MACE-MPA-0 (machine-learned potential) predicts that LuZn2SbO6 in R3 has a second-order elastic constant C44 of 69.73 GPa, an isotropic Poisson ratio (VRH) of 0.112, a longitudinal sound velocity vl (polycrystalline) of 4.495 km/s, a shear sound speed (polycrystalline) of 2.972 km/s and a Debye temperature from elastic constants of 421.6 K. DFT-PBEsol predicts that Fe7Ni in I4/mmm has a second-order elastic constant C44 of 120.0 GPa, an isotropic Poisson ratio (VRH) of 0.275, a longitudinal sound velocity vl (polycrystalline) of 5.796 km/s, a shear sound speed (polycrystalline) of 3.230 km/s and a Debye temperature from elastic constants of 481.3 K. vdW-DF-cx gives HfAgZn2 in Fm-3m a second-order elastic constant C44 of 66.45 GPa, an isotropic Poisson ratio (VRH) of 0.345, a longitudinal sound velocity vl (polycrystalline) of 3.898 km/s, a shear sound speed (polycrystalline) of 1.896 km/s and a Debye temperature from elastic constants of 251.7 K. PET-MAD-S 1.6 (machine-learned potential) predicts that Ba2Sr2Zn in I4/mmm has a second-order elastic constant C44 of 10.37 GPa, an isotropic Poisson ratio (VRH) of 0.238, a longitudinal sound velocity vl (polycrystalline) of 2.749 km/s, a shear sound speed (polycrystalline) of 1.613 km/s and a Debye temperature from elastic constants of 146.3 K. SevenNet-l3i5 (machine-learned potential) gives Sn7S2SeTe4 in R3m a second-order elastic constant C44 of 8.91 GPa, an isotropic Poisson ratio (VRH) of 0.355, a longitudinal sound velocity vl (polycrystalline) of 2.862 km/s, a shear sound speed (polycrystalline) of 1.359 km/s and a Debye temperature from elastic constants of 146.5 K. SevenNet-l3i5 (machine-learned potential) predicts that CaTiSeO6 in P312 (at the lattice parameters of CaGeSeO6) has a second-order elastic constant C44 of 37.22 GPa, an isotropic Poisson ratio (VRH) of 0.323, a longitudinal sound velocity vl (polycrystalline) of 6.638 km/s, a shear sound speed (polycrystalline) of 3.394 km/s and a Debye temperature from elastic constants of 492.2 K. MACE-MPA-0 (machine-learned potential) gives V8Re in I4/mmm a second-order elastic constant C44 of 35.97 GPa, an isotropic Poisson ratio (VRH) of 0.386, a longitudinal sound velocity vl (polycrystalline) of 5.908 km/s, a shear sound speed (polycrystalline) of 2.547 km/s and a Debye temperature from elastic constants of 359.3 K. PET-MAD-S 1.6 (machine-learned potential) gives CsNa2VO4 in I-42m a second-order elastic constant C44 of 12.77 GPa, an isotropic Poisson ratio (VRH) of 0.323, a longitudinal sound velocity vl (polycrystalline) of 4.388 km/s, a shear sound speed (polycrystalline) of 2.244 km/s and a Debye temperature from elastic constants of 293.3 K.